Computed values

tetragonal Tl2SeCl2Br4(101) slab (space group I4/m), 5.8 Å thin film by r2SCAN -> ionization potential 6.90 eV
orthorhombic Au2ZrMg3 (space group Pmc2_1), neutral Au antisite on the Mg site (next to 5 Au, 4 Mg and 4 Zr), calculated in a cell of 24 atoms by PBEsol -> electronic density of states near the Fermi level (within about 0.4 eV) 0.491 states/eV per atom
tetragonal IrRuO4 (space group I4_1md), neutral interstitial H atom, calculated in a cell of 24 atoms by PBEsol -> electronic density of states near the Fermi level (within about 0.4 eV) 0.456 states/eV per atom
tetragonal Mn2CrSi (space group P4/mmm), neutral missing Si atom, calculated in a cell of 32 atoms by PBEsol -> electronic density of states near the Fermi level (within about 0.4 eV) 0.908 states/eV per atom
cubic GaMg3(111) slab (space group Pm-3m), 5.0 Å thin film by LDA (remark: doubtful: it includes the strain energy of another functional's geometry) -> surface energy per unit area 0.70 J m-2
trigonal Au2NiSc3 (space group P-3m1) by mTASK -> electronic density of states near the Fermi level (within about 0.4 eV) 0.585 states/eV per atom
orthorhombic SnPbSeTe (space group Pmm2) by MS2 -> atomic volume 29.9 Å³ per atom
antiperovskite SnCa3O (space group Pm-3m), O-site Br, 1-in-8 replacement by LDA (remark: doubtful: it includes the strain energy of another functional's geometry) -> substitutional energy 5.43 eV